Computed values

Within PBE+D3(BJ), a 2D form of ordered Zr<sub>0.5</sub>Ti<sub>0.5</sub>SeTe (Pm, No. 6) (2-layer) (remark: doubtful) is found to have a DOS within ~0.2 eV of E<sub>F</sub> of 0.292 states/eV per atom.